Calculated properties

## C6H6AgClN4O4 in P-1, free holes
r²SCAN + spin-orbit coupling results
thermoelectric power (TEP) at room temperature with doping of 1e+18 per cubic centimetre: 710 μV K⁻¹
thermoelectric power (TEP) at room temperature with doping of 1e+19 per cubic centimetre: 512 μV K⁻¹
thermoelectric power (TEP) at room temperature with doping of 1e+20 per cubic centimetre: 314 μV K⁻¹
thermoelectric power (TEP) at room temperature with doping of 1e+21 per cubic centimetre: 122 μV K⁻¹

## Na3LiP2O7 in C222_1, electrons in the conduction band
HSE06 + spin-orbit coupling results
thermoelectric power (TEP) at room temperature with doping of 1e+18 per cubic centimetre: -411 μV K⁻¹
thermoelectric power (TEP) at room temperature with doping of 1e+19 per cubic centimetre: -219 μV K⁻¹
thermoelectric power (TEP) at room temperature with doping of 1e+20 per cubic centimetre: -67 μV K⁻¹